First-principles data

formula	symmetry	functional	lowest optical phonon at the zone centre (negative if imaginary) [cm⁻¹]
intermetallic La3In2	Immm, no. 71	MACE-MPA-0 (machine-learned potential)	21.37
intermetallic Ca2Mg3La	P4/mmm, no. 123	MACE-MPA-0 (machine-learned potential)	70.67
intermetallic HfCoNiIn	F-43m, no. 216	PBEsol	145.2
intermetallic MgPtSn	P-62m, no. 189	PET-OMat-S (machine-learned potential)	58.36